ScPd3H [Pm-3m] by r2SCAN meta-GGA => atomic volume 13.0 Å^3/atom
GaAlSb2 [P-4m2] by r2SCAN meta-GGA => atomic volume 29.2 Å^3/atom
TlScO2 [Pmmn] by r2SCAN meta-GGA => atomic volume 16.0 Å^3/atom
ScZrN2 [I41/amd] by r2SCAN meta-GGA => atomic volume 11.7 Å^3/atom